Calculated properties

A nanosheet of GaI$_3$ (lattice fixed to that of InI$_3$) was studied in LDA, where its IP equals 6.42 eV. Within GGA-PBE, a sheet of WMoO6 (-1% uniaxial strain in its plane, at right angles to a shortest lattice vector) (remark: doubtful) is found to have an IP of 8.68 eV. Within HSE06, a nanosheet of BiSbTe$_3$ (in-plane strain: +1.5%, biaxial) (remark: doubtful) is found to have an IP of 5.53 eV. A nanosheet of Bi$_2$Se$_3$ was studied in HSEsol, where its IP equals 6.52 eV. Within SCAN, a sheet of Sn2SO (+2% biaxial strain in its plane) (remark: doubtful) is found to have an IP of 5.44 eV. A nanosheet of ordered SnS$_{0.5}$Se$_{0.5}$ (lattice fixed to that of Ge$_2$SSe) was studied in LDA, where its IP equals 4.38 eV. A 2D form of aluminum chloride (isotropic in-plane strain of +1%) was studied in r²SCAN, where its IP equals 8.35 eV. Within HSE06@PBE, a nanosheet of Tl$_4$O$_3$ (in-plane strain: +1%, biaxial) is found to have an IP of 5.13 eV. A nanosheet of MoS$_2$ (in-plane strain: +1.2%, biaxial) was studied in GGA-PBEsol, where its IP equals 5.95 eV. Within GGA-PBEsol, a nanosheet of ordered W$_{0.5}$Mo$_{0.5}$STe (in-plane strain: +2%, biaxial) (remark: doubtful) is found to have an IP of 5.09 eV. A nanosheet of MoSeTe was studied in HSE06 (remark: doubtful), where its IP equals 5.90 eV. A nanosheet of SnO (uniaxial strain ε$_{yy}$ = +4%, y in-plane and ⊥ shortest lattice vector) was studied in rSCAN (remark: doubtful: it relaxed to a cell whose proportions differ from the given one's by over 8%), where its IP equals 5.74 eV. Within r²SCAN, a sheet of InTe (on the lattice of InSe) is found to have an IP of 5.14 eV. A sheet of MoSe2 (+1% biaxial strain in its plane) was studied in GGA-PBEsol, where its IP equals 5.41 eV. Within r²SCAN, a nanosheet of PbSb$_2$Te$_4$ is found to have an IP of 5.15 eV. A nanosheet of NiTiO$_2$Br$_2$ was studied in GGA-PBE (remark: doubtful), where its IP equals 6.04 eV. Within LDA, a nanosheet of WTe$_2$ is found to have an IP of 4.98 eV. Within r²SCAN, a nanosheet of AlI$_3$ (in-plane strain: +3%, biaxial) is found to have an IP of 6.68 eV. Within GGA-PBE, a nanosheet of BiSb$_3$Se$_2$Te$_4$ (in-plane strain: -0.5%, biaxial) is found to have an IP of 5.08 eV. A two-dimensional crystal of VReS4 was studied in BLYP, where its IP equals 5.38 eV. Within PW91, a sheet of In2Ga2SSe3 (remark: doubtful) is found to have an IP of 6.17 eV. Within GGA-PBEsol, a sheet of PbGeAs2 (remark: doubtful) is found to have an IP of 4.05 eV. Within WC, a nanosheet of WSSe (in-plane strain: -2.4%, biaxial) (remark: doubtful) is found to have an IP of 5.74 eV. A nanosheet of SnGeRhVTe$_6$ was studied in HSE06 (remark: doubtful), where its IP equals 5.19 eV.